Calculated properties

compound	symmetry	case	functional	remark	result
tantalum oxide TaO2	I41/a	-	HSE06	-	ε_inf 7.71; refractive index n 2.78; Δn 0.227; sub-gap reflectivity R 0.221; electronic polarizability volume 5.77 Å³ per formula unit
lanthanum gold oxide LaAuO	P4/nmm	-	r2SCAN with spin–orbit coupling	The undoped crystal's own electrons and holes change the coefficient by 10 μV/K or more up to 10¹⁹ per cm³ at 600 K and up to 10²⁰ at 900 K, and the second set's often at heavier doping and lower temperature too. Those values, of which some even have their sign reversed, hang on the gap, and on giving electrons and holes the same relaxation time. r2SCAN usually makes a gap too narrow. HSE06 gives these bands a gap of 0.34 eV	undoped conductivity σ divided by scattering time τ at 300 K 0.00098 ×10¹⁸ per Ω m s; undoped conductivity σ divided by scattering time τ at 600 K 0.18 ×10¹⁸ per Ω m s; undoped conductivity σ divided by scattering time τ at 900 K 1.3 ×10¹⁸ per Ω m s
zinc selenide ZnSe	R3m	-	r2SCAN with spin–orbit coupling	-	ratio of a-axis electrical conductivity to relaxation time at 900 K without doping 6.7e-05 ×10¹⁸ per Ω m s; undoped electrical conductivity over relaxation time along the c axis at 900 K 7.1e-05 ×10¹⁸ per Ω m s
aluminum titanium nitride AlTiN2	P4/mmm	-	r2SCAN	-	plasma energy ħω_p 6.0 eV; root mean square electron velocity on the Fermi surface 0.70 ×10⁶ m/s; total DOS at the Fermi level (both spins) 0.25 per eV per atom; λ 0.49; electron–phonon transport coupling constant λtr 0.67; phonon energy at which the cumulative transport electron-phonon coupling reaches half its total 25 meV
barium calcium zinc phosphide BaCaZnP2	Cmc21	calculated at 600 K	r2SCAN+rVV10	-	κ-weighted median phonon group velocity for transport along the least conductive direction 1.8 km/s; median lifetime of phonons carrying heat along the worst-conducting direction 12 ps
europium chloride EuCl2	Pnma	calculated at 300 K	r2SCAN+rVV10	-	lattice thermal conductivity κL 0.85 W m-1 K-1; lattice thermal conductivity κ_pure of isotopically pure material 0.85 W m-1 K-1; lattice thermal conductivity including grain-boundary scattering (100 nm grains) 0.74 W m-1 K-1; thermal diffusivity α (lattice only) 0.52 mm²/s; CV 1.62 MJ/(m³ K); mode-heat-capacity-weighted average anharmonic linewidth as a percentage of frequency 5.4
delta-Ni2Al3	-	Al(2p) photoemission peak, reference: aluminium, in space group 225	r2SCAN	-	binding energy with respect to EF 72.12 eV; core-electron binding energy shift (ΔCEBE) -0.58 eV; initial-state contribution to the core-level shift -0.94 eV; core-level shift due to final-state effects 0.36 eV
barium molybdenum oxide BaMoO4	I41/amd	holes in the valence band	r2SCAN with spin–orbit coupling	-	thermoelectric power at 900 K and a carrier density of 1e+18 cm⁻³ 886 uV/K; thermoelectric power at 900 K and a carrier density of 1e+19 cm⁻³ 687 uV/K; thermoelectric power at 900 K and a carrier density of 1e+20 cm⁻³ 489 uV/K; thermoelectric power at 900 K and a carrier density of 1e+21 cm⁻³ 290 uV/K